Simulation summary

Cu3Au-type Ir3Ta, P = 2 GPa | HSE06 | density of states within about 0.2 eV of the Fermi level: 0.213 states/eV per atom | mean Fermi velocity: 8.540 10⁵ m/s